A neutral vacancy on the Hg sublattice (site 3 of 3) in Cd<sub>2</sub>Hg<sub>3</sub>ZnTe<sub>6</sub> [P3m1, trigonal] (36-atom cell) was studied in r²SCAN, where its average nearest-neighbor outward relaxation at the defect site equals -0.268 Å and its largest displacement magnitude among host-lattice atoms equals 0.279 Å.